DFT results

Calculations on monoclinic CeP7 (P2_1/c) with r2SCAN yield a formation energy from the elements of -0.49 eV per atom.